Computed values

formula  system  theory  remark  result
wet-etch step in which HF in water breaks the Si-Ge bond of the SiGe cluster model SiH(SiH3)2-GeH3  3 further explicit waters, etchant at 1 mol/L, associative path  PBE0-D3(BJ)/SMD//B3LYP-D4  this method missed its lab check; no saddle was found, so a constrained structure stands in for it; in ωB97M-V/SMD it lies below a neighboring minimum, so is no barrier from that side  Gibbs energy of the second transition state relative to the separated reactants (Si-Ge breaks, 25 °C) 112.5 kJ/mol
a-SiC:H with 42 at.% H (modeled as Si40C44H60)  reaction Si-Si + NH3 → Si-NH2 + H-Si of one molecule with one Si-Si bond, at one 2.33 Å bond picked as typical, with the attacked Si bonded to 1 H, 1 C and 2 Si, and the leaving Si to 3 C and 1 Si at angles of 99°, 103° and 114° to the bond, with the molecule beside it, before it reacts  r2SCAN+rVV10  the glass is a bond-switching model; other bonds change too  distance from the attacked Si to the leaving Si 2.37 Å; distance from the attacked Si to the molecule's N 4.24 Å; distance from the molecule's N to the transferred H 1.02 Å; distance from the leaving Si to the transferred H 5.71 Å
fluorinated bixbyite In2O3(111), with 3.4 bridging F per nm², after adsorbing 4.5 HF per nm²  1.78 nm² cell  HSE06//r2SCAN+rVV10  a rebuilt layer, which a real surface needn't reach  highest occupied level of the slab's upper half (relative to vacuum) -8.45 eV; lowest unoccupied level of the slab's upper half (relative to vacuum) -5.56 eV
HBr/a-InGaZnO4 (coverage 6.0 nm⁻², clean starting surface)  1.16 nm² cell  r2SCAN+rVV10  a rebuilt layer, which a real surface needn't reach; from a provisional projection; one patch of a glass that a learned potential made  mean Br-Ga ICOHP (added Br bonded to 1 Ga) -6.55 eV; mean Br-Ga bond order ICOBI (added Br bonded to 1 Ga) 0.91